3C-silicon carbide, silicon-site molybdenum (Mo(Si)), total magnetic moment 0 μB for q = +2 and 1 μB for q = +1 / HSE06 (remark: such energies were too low in their lab check) / Eem^vert (e⁻ capture, initial q = +2): 1.27 eV / optical ionization energy (vertical) for electron detrapping from charge +1: 1.93 eV / vertical luminescence energy for valence-band hole capture, initial defect charge +1: 0.30 eV / vertical valence-band-to-defect transition energy, initial charge +2: 0.96 eV
m-hafnium oxide, hydrogen–vacancy defect pair (H(i)–V(Hf)), net magnetization 0 μB (q = +1), 1 μB (q = 0), metastable geometry for q = +1 / HSE06 (remark: may be a broken-symmetry spin state; such energies were too low in their lab check) / Eem^vert (e⁻ capture, initial q = +1): 4.38 eV
α-alumina (R-3c, rhombohedral), interstitial nitrogen atom (N(i)), net magnetization 1 μB (q = 0), 0 μB (q = -1), metastable geometry for q = -1 / DD-r2SCAN (remark: such values missed their lab check) / Eem^vert (e⁻ capture, initial q = 0): 3.38 eV / optical ionization energy (vertical) for electron detrapping from charge -1: 6.85 eV / vertical luminescence energy for valence-band hole capture, initial defect charge -1: 3.30 eV / vertical valence-band-to-defect transition energy, initial charge 0: 6.77 eV
hexagonal lanthanum oxide, lanthanum-site hafnium (Hf(La)), net magnetization 1 μB (q = 0), 0 μB (q = -1), metastable geometry for q = 0 / r2SCAN (remark: one charge is never the lowest (negative U); the host also self-traps holes; such energies were too low in their lab check) / vertical luminescence energy for valence-band hole capture, initial defect charge -1: 3.40 eV
cubic yttrium oxide (Ia-3, cubic), yttrium vacancy (V(Y)), 6-coordinate Y site, mean Y–O bond length 2.28 Å, spin-only moments 1 μB (charge 0) and 0 μB (charge -1) / HSE06 (remark: one charge is never the lowest (negative U); the host also self-traps holes; such energies were too low in their lab check) / vertical luminescence energy for valence-band hole capture, initial defect charge -1: 0.55 eV / vertical valence-band-to-defect transition energy, initial charge 0: 3.66 eV
wurtzite GaN (P63mc), B on Ga's site next to Li on Ga's site, net spin 1 μB at charge -1 and 0 μB at charge -2 / r2SCAN (remark: such energies were too low in their lab check) / Eem^vert (e⁻ capture, initial q = -1): 0.77 eV / vertical valence-band-to-defect transition energy, initial charge -1: 1.60 eV
baddeleyite (zirconia), zirconium-site iridium (Ir(Zr)), total magnetic moment 1 μB for q = 0 and 0 μB for q = -1 / HISS (remark: such values missed their lab check) / Eem^vert (e⁻ capture, initial q = 0): 2.15 eV / optical ionization energy (vertical) for electron detrapping from charge -1: 3.93 eV
c-silicon, carbon–carbon defect pair (C(Si)–C(Si)), total magnetic moment 1 μB for q = -1 and 0 μB for q = -2 / DD-r2SCAN (remark: the pair isn't bound at some charges; such values missed their lab check) / Eem^vert (e⁻ capture, initial q = -1): 0.07 eV / optical ionization energy (vertical) for electron detrapping from charge -2: 0.30 eV / vertical luminescence energy for valence-band hole capture, initial defect charge -2: 0.85 eV / vertical valence-band-to-defect transition energy, initial charge -1: 1.08 eV
quartz (silica) (P3221, trigonal), magnesium–fluorine defect pair (Mg(Si)–F(O)), total magnetic moment 1 μB for q = 0 and 0 μB for q = -1 / HISS (remark: such values missed their lab check) / Eem^vert (e⁻ capture, initial q = 0): 4.74 eV / optical ionization energy (vertical) for electron detrapping from charge -1: 7.82 eV / vertical luminescence energy for valence-band hole capture, initial defect charge -1: 1.16 eV / vertical valence-band-to-defect transition energy, initial charge 0: 4.23 eV
rutile titanium dioxide, titanium-site rhodium (Rh(Ti)), total magnetic moment 1 μB for q = 0 and 0 μB for q = -1 / r2SCAN (remark: depends on the cell's size; the host also self-traps holes; such energies were too low in their lab check) / vertical luminescence energy for valence-band hole capture, initial defect charge -1: 0.17 eV / vertical valence-band-to-defect transition energy, initial charge 0: 1.28 eV